Task: estimate the r2SCAN result for the calcium-magnesium pair (Ca$_\text{Al}$–Mg$_\text{Al}$) in wurtzite aluminum nitride (minimum-energy configuration at every charge state) (remark: the spin is unsure; not checked against measurements).
Answer: lowest principal value of the elastic dipole tensor for q = +1, E$_{F}$ = E$_{VBM}$ (positive = expansive) 20.4 eV, middle principal elastic dipole moment at charge +1, Fermi level at VBM (sign convention: positive expands the crystal) 22.6 eV and largest principal value of the elastic dipole tensor in charge state +1 with the Fermi level at the VBM (positive for lattice expansion) 23.5 eV

Q: What does transition-state theory on PBEsol give for one adsorbed Al atom at a B-type step (triangular microfacet) of Al(111) with an alternating Al–Co step edge (remark: the same calculation in r2SCAN+rVV10 missed its lab check on barriers; the adatom is metastable, as it's lower once it enters or rearranges the surface; the clean slab's structure differs between functionals; the added element's arrangement is assumed; only a scale, as the barrier is under 3 kT)?
A: The hop-over (roll-over) step-descent rate per path at 25 °C is 1.2e+12 s⁻¹, the hop-over (roll-over) step-descent rate per path at 100 °C is 1.5e+12 s⁻¹, the hop-over (roll-over) step-descent rate per path at 250 °C is 1.9e+12 s⁻¹ and the hop-over (roll-over) step-descent rate per path at 400 °C is 2.2e+12 s⁻¹.

Task: estimate the PW6B95-D3(BJ)//ωB97X-D3(BJ) result for the gas-phase ligand exchange Ta((CH3)3CN)(N(CH3)2)3 + SiH(CH3)3 → TaH((CH3)3CN)(N(CH3)2)2 + Si(CH3)3(N(CH3)2) (remark: not checked against measurements).
Answer: ΔH$_{r}$(T = 298 K) 39.8 kJ mol⁻¹

Q: What does r²SCAN+rVV10//rev-vdW-DF2 give for B adatom on Rh(211) precovered with 10.3 B atoms per nm² (1.07 nm² surface supercell) (remark: the same calculation in rev-vdW-DF2 missed its lab check on clean surfaces; the slab's lower magnetic state isn't used)?
A: The E$_{form}$ using BH$_{3}$ gas and H$_{2}$ gas as references is -1.38 eV and the ΔE$_{ads}$ relative to the clean surface (positive = weaker adsorption) is 0.98 eV.

Q: What does rev-vdW-DF2 give for GaMe3-adsorbed clean Nb(110) slab (associative (non-dissociative) adsorption at 0.81 nm⁻²) (remark: at best metastable, as a reacted form is lower in r2SCAN+rVV10)?
A: The shortest Ga(adsorbate)-Nb(surface) bond length is 2.76 Å.

Task: estimate the r2SCAN result for the hafnium-oxygen pair (Hf$_\text{In}$–O$_\text{i}$) in IGZO (InGaZnO$_{4}$) (P2/m) (cation-ordered model, 6-fold O-coordinated In site, mean neighbour distance 2.19 Å, spin moment 1 μB at charge +2 and 0 μB at charge +1) (remark: one charge would lose its carrier to a band; from an extrapolated curve; such values missed their lab check).
Answer: relaxation energy in charge state +2, from the equilibrium geometry of charge state +1 0.91 eV and dimensionless Huang–Rhys coupling constant S for the defect relaxing in charge state +2 from its charge +1 geometry 33

Q: What does HSE06 on r²SCAN geometries give for a Ga atom (bonded to 4 O; 3.56 Å from the defect) at an O vacancy (charge +2; the missing O was bonded to 1 In and 2 Ga; nearest metals In at 2.3 Å, Ga at 2.3 Å, Ga at 2.4 Å, In at 2.9 Å and In at 3.4 Å) in amorphous In-Ga-Zn oxide (In:Ga:Zn = 3:2:1) (remark: such values missed their lab check; a learned potential made the glass; includes a lasting rearrangement of the glass)?
A: The quadrupole interaction constant C_Q of the ⁷¹Ga nucleus is -18.2 MHz.

Task: estimate the HSE06 result for Sr on Hf's site next to Ta on Hf's site in HfO2 (Pca21) (charge -2, spin 1/2, about C1 symmetry, nucleus: O with 3 Hf at 2.12 to 2.28 Å and 1 Ta at 2.15 Å, 2.15 Å from the atom with the most spin) (remark: the electron may be partly the host's own).
Answer: isotropic ¹⁷O hyperfine constant A$_{iso}$ 1.55 MHz, A$_{dip}$(¹⁷O) (A∥ = A$_{iso}$ + 2A_dip) -3.39 MHz, e²qQ/h for ¹⁷O -1.11 MHz, η$_{EFG}$ 0.78, local spin population from Voronoi analysis 0.039 electrons and PAW-sphere p spin population of the atom 0.006 electrons

Task: estimate the r2SCAN result for a Ga atom (bonded to 4 O; 3.34 Å from the defect) at an O vacancy holding two H (charge 0; as two H on metals; the missing O was bonded to 3 Ga; nearest metals Ga at 1.7 Å, Ga at 1.9 Å, Ga at 2.3 Å, Ga at 3.3 Å and Ga at 3.4 Å) in amorphous gallium-zinc oxide (5:1 Ga:Zn) (remark: not checked against measurements; a learned potential made the glass; with the core hole its sign may differ).
Answer: ΔE$_{B}$(Ga 1s, initial state) with respect to the pristine-film Ga average 0.15 eV and defect-induced initial-state shift in the Ga 1s binding energy of the same atom -0.03 eV

Q: What does r²SCAN with HSE06 band edges give for a zirconium dopant on a zinc site in ordered Mg$_{0.25}$Zn$_{0.75}$Se (P-43m) (ordered compound, μ$_{i}$ set to the pure elements) (remark: not checked against measurements)?
A: The ΔH$_{f}$ (E$_{F}$ = E$_{VBM}$ + E$_{g}$/2) is -0.21 eV and the ground-state defect charge for E$_{F}$ − E$_{V}$ = E$_{g}$/2 is 2 e.

Task: estimate the DD-PBE0 on HSE06 geometries result for a chromium dopant on a zirconium site in monoclinic zirconium dioxide (P2$_{1}$/c) (charge -2, spin 2, about C1 symmetry, nucleus: Zr with 7 O at 2.05 to 2.32 Å, 3.52 Å from the atom with the most spin) (remark: hardly checked against measurements for such a metal; the isotropic part is numerically unsure by about 3 MHz; the isotropic part lacks core polarization).
Answer: ⁹¹Zr isotropic hyperfine coupling constant -0.78 MHz

Q: What does r²SCAN ΔSCF give for an In atom (neighbours O at 2.06, 2.08, 2.10 and 2.10 Å; nearest metal Ga at 3.19 Å; 3.4 Å from the defect) at interstitial H (charge +1; as a hydroxyl; nearest metals Ga at 2.4 Å, Zn at 2.6 Å, Ga at 2.7 Å, Ga at 3.3 Å and In at 3.4 Å) in amorphous In-Ga-Zn oxide (In:Ga:Zn = 1:2:1) (remark: not checked against measurements; a learned potential made the glass; without the cell's charged background, about 0.2 eV higher per unit of positive charge)?
A: The In 3d binding energy relative to the average for indium in the defect-free film is 1.00 eV.

Q: What does r²SCAN on r²SCAN+rVV10 geometries give for an N atom (bonded to 2 C and Hf, and to Si of the surface) of intact adsorbed HfCp(NMe2)3 on bare Si0.5Ge0.5(100), with buckled dimers (p(2×2)) (coverage 0.82 per nm²) (remark: one random arrangement of the alloy; partly dissociated, with a bond stretched by over 18%; at best metastable, as a reacted form is lower)?
A: The Bader effective charge of nitrogen in the ground state is -1.48 e, the Bader charge of N with the core hole (hole charge included) is -1.32 e and the Bader electron gain ΔN of the adsorbate in response to core ionization (overestimates the transferred charge) is 0.22.

Task: estimate the DD-PBE0 on HSE06 geometries result for the platinum-lithium pair (Pt$_\text{Si}$–Li$_\text{i}$) in c-silicon (charge -1, spin 1, about Cs symmetry, nucleus: Li with 1 Pt at 2.45 Å and 9 Si at 2.45 to 2.77 Å, part of the defect, 2.45 Å from the atom with the most spin) (remark: the ground state is unsure; sensitive to the k-mesh).
Answer: a$_{iso}$(⁷Li) 2.17 MHz, dipolar HFCC A$_{dip}$ of ⁷Li (A∥ = A$_{iso}$ + 2A_dip) 0.40 MHz, C$_{Q}$(⁷Li) 0.17 MHz and local spin population from Voronoi analysis 0.036 electrons

Q: What does ωB97M-V//ωB97X-D3(BJ) give for the gas-phase dissociation Si(OMe)3(acac)⁻ → Si(OMe)2(acac)⁻ (rearranged) + OCH3 (acac: acetylacetonato) (remark: not checked against measurements)?
A: The reaction energy for dissociation at 0 K is 3.32 eV.

Q: What does LC-ωPBE-D3(BJ)/SMD//B3LYP-D4 give for the aqueous cleavage of the Si-Si bond of SiF3-Si(GeH3)3 (a cluster model of SiGe) by water (3 further explicit waters, in pure water, associative path) (remark: this method missed its lab check)?
A: The Gibbs free energy of association of the separated reactants into the reactant complex at 25 °C is 27.8 kJ mol⁻¹, the Gibbs energy of activation for TS1 measured from the separated reactants (Si-O formation and H transfer, 25 °C) is 56.4 kJ mol⁻¹, the Gibbs energy change from the separated reactants to the first intermediate (adduct) at 25 °C is 14.7 kJ mol⁻¹, the ΔG$_{TS2}$ (Si-Si breaking, T = 25 °C, relative to the free reactants) is 95.8 kJ mol⁻¹, the relative free energy of the bond-cleaved second intermediate bearing a new group on its center (25 °C, sum of isolated reactants set to zero) is 93.6 kJ mol⁻¹ and the Gibbs energy ΔG of the post-reactive complex relative to the reactants at infinite separation (25 °C) is -73.5 kJ mol⁻¹.

Q: What does optB88-vdW//rev-vdW-DF2 give for SiHI$_{2}$* → SiI$_{2}$* + H* on the Si/Ti-terminated C54-TiSi$_{2}$(131) surface (lattice parameters a < b < c) (remark: not checked against measurements)?
A: The ΔE of reaction with adsorbates at infinite separation is 0.47 eV.

Q: What does PBEsol on r²SCAN geometries give for Ni interstitial in a-InGaZnO$_{4}$ (Fermi energy at midgap) (remark: not checked against measurements; a learned potential made the glass)?
A: The q of the most stable charge state is 3 e.

Task: estimate the r2SCAN result for polar orthorhombic (Pca21) HfO$_{2}$ with Gd on 6.25% of the cation sites and compensating vacancies on 1.56% of the O sites ((001) epitaxial film, biaxial strain of 0%, alloy modelled by one Hf$_{30}$Gd$_{2}$O$_{63}$ SQS, spatially uniform switching where the spacer layers turn polar and the polar layers turn into spacers) (remark: the same calculation in r2SCAN+rVV10 missed its lab check; real films switch at far lower fields).
Answer: E$_{c}$ (intrinsic, max. path slope, forward) 16.0 MV/cm and intrinsic switching field from the maximum slope of the energy path, backward 16.1 MV/cm

Q: What does PBEsol give for randomly distributed substitutional Ir on Ru sites in ruthenium (Ru) (P6$_{3}$/mmc) (defect-to-lattice-site ratio 25.0:100)?
A: The theoretical density is 15.3 g/cm^3 and the (V − V$_{perfect}$)/V$_{perfect}$ at equal number of lattice sites (uncertainty ≥ 0.5 pp) is 1.6 %.

Q: What does PBEsol give for Zn_5/β-Mo$_{2}$N(001) (bare surface) (most favorable stacked or standing-up configuration)?
A: The minimum Zn-Zn interatomic distance in the cluster is 2.52 Å, the closest contact with a surface N atom is 2.11 Å, the net Bader charge of the cluster is -0.08 e, the net spin magnetization of the cluster by Hirshfeld partitioning is 0.0 μ_B and the adhesion energy relative to the free cluster frozen in its supported geometry (positive = bound) is 6.50 eV.

Q: What does rev-vdW-DF2 on r²SCAN+rVV10 geometries give for the reaction Ti-O + NH3 → Ti-NH2 + H-O of one molecule with one Ti-O bond in non-crystalline SrTiO$_{3}$ (lowest obtained in a survey of bonds of the same type) (remark: barely checked against measurements; a learned potential made the glass; probably about 0.2 eV too low, to judge by coupled cluster on molecules; the search is unsure in glasses with a metal; the attacked bond doesn't fully break)?
A: The energy of the transition state with respect to the separated reactants (free molecule and glass) is 0.31 eV.

Q: What does PBEsol give for perovskite CaTiO3 with 1 Zn for Ti and 2 Ta for Ti in 8 formula units (lowest arrangement found, stress-free, space group P1, pseudocubic axes a ≤ b ≤ c, single domain at 0 K and fixed strain) (remark: the same calculation in r2SCAN+rVV10 missed its lab check; the cell is polar, so this may be a frozen ferroelectric's response; r2SCAN+rVV10 overestimates undoped CaTiO3's permittivity)?
A: The avg. static dielectric constant κ is 126, the total (electronic + ionic) dielectric constant along a is 151, the static ε$_{r}$ along b is 165 and the static dielectric constant along c is 62.6.

Task: estimate the r²SCAN+rVV10 result for the band of the symmetric Si-C stretch of CH3 bonded to Si (one mode per cell) at the reacting site after the step SiMe3(NMe2) → SiMe3* + NMe2* on clean germanium (100) surface with p(2×2) dimer buckling (1.3 nm² supercell) (remark: not checked against measurements; the product may have lower forms).
Answer: infrared intensity I$_{⊥}$ (per cell, field perpendicular to the surface plane) 4.9 km/mol